Simulation summary

- gas-phase dissociative ionization e⁻ + Ru(EtCp)(CO)2 → Ru(CO)2 + EtCp⁺ + 2 e⁻: r2SCAN-D4//ωB97X-D3(BJ) (remark: not checked against measurements; a ground state's spin is unsure) 0 K thermochemical threshold energy 11.79 eV